PBE predicts that the (001) surface of TaW2 in Fmmm (6.8 Å film) has a N(E) within ~0.2 eV of EF of 0.886 states/eV per atom. PBEsol gives HfZrTiN3 in Imm2 a N(E) within ~0.2 eV of EF of 0.374 states/eV per atom. PBE predicts that a (110) slab of Cd1 Ti2 in I4/mmm, no. 139 (d_slab = 10.1 Å) has a N(E) within ~0.2 eV of EF of 1.484 states/eV per atom. LDA gives a (110) film of Au3CuIn2 (about 8 Å thick, with Sn for the outermost In) a N(E) within ~0.2 eV of EF of 0.421 states/eV per atom. LDA gives As1 Nb1 P1 Ta1 in Imm2, no. 44 a N(E) within ~0.2 eV of EF of 0.154 states/eV per atom and a mean carrier speed at the Fermi energy of 3.354 10⁵ m/s. LDA (VWN) gives Sb1 Sc1 Se1 Te2 in R3m, no. 160 (remark: doubtful) a N(E) within ~0.2 eV of EF of 0.024 states/eV per atom. PBE predicts that HfNbAl6 in C2/m has a N(E) within ~0.2 eV of EF of 0.273 states/eV per atom. PBE+D3(BJ) gives a two-dimensional (2D) nanosheet of ordered NbS1.5Te0.5 in Pmn2_1, no. 31 (3-layer-thick film) a N(E) within ~0.2 eV of EF of 0.755 states/eV per atom. PBEsol gives a (010) slab of C5 Hf2 Ta3 in Immm, no. 71 (d_slab = 4.5 Å) (remark: doubtful) a N(E) within ~0.2 eV of EF of 0.250 states/eV per atom. LDA gives a two-dimensional (2D) nanosheet of Hf1 S4 V1 in P2/m, no. 10 (1-layer) a N(E) within ~0.2 eV of EF of 0.601 states/eV per atom, a near-EF spin polarization of 19.28 % and a maximum spin magnetic moment on a single atom of 0.305 μB. PW91 gives a (11-20) slab of Fe1 Mo2 in P-3m1, no. 164 (d_slab = 10.9 Å) a N(E) within ~0.2 eV of EF of 0.805 states/eV per atom, a near-EF spin polarization of -4.72 % and a maximum spin magnetic moment on a single atom of 2.627 μB. PW91 predicts that a (110) slab of body-centered cubic gold (d_slab = 11.7 Å) has a N(E) within ~0.2 eV of EF of 0.302 states/eV per atom.